At the r2SCAN level, Ag6AuIn [P4/mmm] shows a ratio of absorption cross-section to particle volume for a small sphere suspended in water at wavelengths of 400 to 700 nm of 31 μm²/μm³ and a ratio of absorption cross-section to particle volume for a small sphere suspended in water at wavelengths of 700 to 1350 nm of 1.3 μm²/μm³.
According to r2SCAN+rVV10, Ca2RhGa [R3m] has a ratio of absorption cross-section to particle volume for a small sphere suspended in water at wavelengths of 400 to 700 nm of 30 μm²/μm³ and a ratio of absorption cross-section to particle volume for a small sphere suspended in water at wavelengths of 700 to 1350 nm of 12 μm²/μm³.
According to r2SCAN shifted to the HSE06 gap, NaFeAlH6 [P312] has an index of refraction at 589 nm for light polarized perpendicular to the c-axis of 2.01 and a refractive index for 589 nm light polarised parallel to the c-axis of 1.79.
At the r2SCAN level, BaAg2Al4 [Cmmm, #65] shows a shortest Ag–Al bond length of 2.66 Å and a shortest Ba–Ag bond length of 3.43 Å.
According to r2SCAN, Ti3Nb2Ga [P-3m1, #164] has a N_3d(E_F) of Ti in states/(eV·Ti atom) of 0.68, a N_4d(E_F) of Nb in states/(eV·Nb atom) of 0.48, a N_4s(E_F) of Ga in states/(eV·Ga atom) of 0.015 and a N_4p(E_F) of Ga in states/(eV·Ga atom) of 0.17.
According to r2SCAN, Zr3Ir2Zn [P4/mmm, #123] has an electric field gradient V_zz at Zn of 2.27 ×10²¹ V/m², a Zn-site field-gradient asymmetry parameter of 0.00, an unsigned quadrupole coupling constant (QCC) of Zn of 6.69 MHz and a maximum zinc nuclear quadrupole resonance (NQR) frequency of 2.01 MHz.
According to HSE06, Ba2Mn2O5 [Pbam, #55] has a highest Mn on-site moment magnitude within atom-centered spheres of 3.23 μB.
At the r2SCAN level, Lu2OsPd [P4/mmm, #123] shows a mean atoms-in-molecules (AIM) charge on Lu of 1.54 e, a mean atoms-in-molecules (AIM) charge on Os of -1.79 e and a mean atoms-in-molecules (AIM) charge on Pd of -1.28 e.
At the r2SCAN+rVV10 level, K4LaNp3S8 [R-3m, #166] shows an average volume per atom of 27 Å³ per atom.
At the r2SCAN level, beta-Ba(OH)2 shows a G of 21.8 GPa, an elastic modulus of 56.7 GPa, a Poisson's ratio σ of 0.30, a mass density of 4.58 g/cc, an incompressibility K of 47.1 GPa and a universal anisotropy index A^U of 0.19. In the lab, Ba(OH)2 (P21/c) shows a density of 4.495 g/cm³ (monoclinic).
At the r2SCAN level, Mg7Ni2In2 [Immm, #71] shows a n(Ni 3d) per atom summed over filled states of 9.1, a nickel 3d band centre (filled states only, Fermi level at zero) of -1.59 eV, a n(In 5s) per atom summed over filled states of 1.5, an indium 5s band centre (filled states only, Fermi level at zero) of -5.76 eV, a n(In 5p) per atom summed over filled states of 3.3 and an indium 5p band centre (filled states only, Fermi level at zero) of -2.66 eV.
According to r2SCAN+U+rVV10, CrTiCl6 [C2/c, #15] has a net spin moment of 0.0 Bohr magnetons per atom.
At the r2SCAN level, Y2Ir3AuSi4 [P-4m2, #115] shows an electronic density of states N(E_F) with SO coupling of 0.50 per eV per atom.
At the r2SCAN+U level, CuCoTeO6 [Pc, #7] shows an effective electron mass at 4° to the ab-plane normal of 3.1 m_e, an electron effective mass along a direction 4° from [100] of 4.6 m_e and an electron effective mass m_e* along the b direction of 28 m_e.
At the r2SCAN+U level, Ni3Ti3Te2O16 [Cm] shows a depth of the opposite-spin VBM below the overall VBM of 0.54 eV and a conduction band edge splitting ΔE_c between spin channels of 1.64 eV.
According to r2SCAN, Ni5PdAl6 [Cmmm, #65] has a second-order elastic constant C11 of 311 GPa, a second-order elastic constant C12 of 64.6 GPa, a second-order elastic constant C13 of 151 GPa, a second-order elastic constant C22 of 311 GPa, a second-order elastic constant C23 of 150 GPa and a second-order elastic constant C33 of 224 GPa.